DFT results

Crystal & Space group & Case & Method & Remark & Result \\
\hline
chalcopyrite ZnSiP2 & I-42d & Cr on Zn's site & HSE06 & - & E(+1/0) - E$_{VBM}$ 0.34 eV; donor ionization energy (+1/0) 1.65 eV; acceptor ionization energy (0/-1) 1.47 eV; E$_{CBM}$ - E(0/-1) 0.52 eV \\
orthorhombic CaZrO$_3$ & - & Ca antisite on the Zr site (Ca$_\text{Zr}$) & DD-RSH-CAM & further charges may be stable & E(+4/+3) - E$_{VBM}$ 1.14 eV; E$_{CBM}$ - E(+4/+3) 5.88 eV; E(+3/+2) - E$_{VBM}$ 1.77 eV; E$_{CBM}$ - E(+3/+2) 5.25 eV; E(+2/-1) - E$_{VBM}$ 1.98 eV; E$_{CBM}$ - E(+2/-1) 5.04 eV \\
AgScSe$_2$ & P-3m1, #164 & interstitial Ag (Ag$_\text{i}$) & r²SCAN with HSE06 band edges & - & E(+1/0) - E$_{VBM}$ 1.50 eV; donor ionization energy (+1/0) 0.02 eV \\
Ga$_2$SbSe$_4$ & P4/nnc, #126 & substitutional I impurity at the Se site (I$_\text{Se}$) & r²SCAN+rVV10 with HSE06 band edges & - & E(+1/-3) - E$_{VBM}$ 1.72 eV; E$_{CBM}$ - E(+1/-3) 0.76 eV \\
c-In$_2$O$_3$ & - & Zr–C defect pair (Zr$_\text{In}$–C$_\text{O}$) & HSE06 & C_O–Zr_In(+2) has rearranged away from the named sites & E(+2/0) - E$_{VBM}$ 2.49 eV; E$_{CBM}$ - E(+2/0) 0.11 eV \\
SrS$_3$ & P-42$_1$m, #113 & substitutional P impurity at the S site (P$_\text{S}$), site 2c at 0 0.5 0.19 & DD-RSH-CAM & - & E(+1/0) - E$_{VBM}$ 0.88 eV; donor ionization energy (+1/0) 2.17 eV; acceptor ionization energy (0/-1) 1.31 eV; E$_{CBM}$ - E(0/-1) 1.73 eV \\
HfZrO$_4$ & Pc, #7 & W–Al defect pair (W$_\text{Hf}$–Al$_\text{Zr}$), an ordered alloy & PBE0 & some electrons of Al_Zr–W_Hf(-4) may be the host's own & E(-3/-4) - E$_{VBM}$ 5.64 eV \\
cristobalite-type BAsO4 & I-4 & N on O's site & HSE06 & further charges may be stable & E(+3/+2) - E$_{VBM}$ 1.07 eV; E$_{CBM}$ - E(+3/+2) 5.79 eV; E(+2/+1) - E$_{VBM}$ 1.08 eV; E$_{CBM}$ - E(+2/+1) 5.78 eV; E(+1/0) - E$_{VBM}$ 1.43 eV; donor ionization energy (+1/0) 5.43 eV \\